First-principles data

Calculations on a F interstitial defect (Fᵢ) in kyanite-type Al₂GeO₅ with r²SCAN, against HSE06's band edges yield an acceptor ionization energy of 2.52 eV.
With r²SCAN, against HSE06's band edges, we obtain for a B substitutional on Si (B_Si) in AgInSiSe₄ (space group I4̄) an acceptor ionization energy of 0.66 eV, a deepest defect transition level, from the nearer of the VBM and CBM of 0.66 eV, an acceptor-related photoluminescence band maximum ħω_max of 0.98 eV and a classical capture barrier of 0.38 eV.